DFT results

formula & space group & case & method & cell volume per atom [Å³ per atom] \\
\hline
YP5 (yttrium phosphide) & #11 & -1.6% [010] uniaxial strain & r2SCAN+D3(BJ)-ATM & 20 \\